Compound, Symmetry, Method, Formation energy [eV atom⁻¹]
monoclinic Li₃Mn₂CAs₂, "C2/m, monoclinic", r²SCAN, -0.55